Computed values

* cubic ScIrRhGa in F-43m: WC (remark: without LO-TO splitting) highest optical phonon frequency at Γ 274 cm⁻¹
* tetragonal Cu4As in I4/m, +2.4% uniaxial strain along [110], other dimensions held: PBEsol (remark: without LO-TO splitting) highest optical phonon frequency at Γ 201 cm⁻¹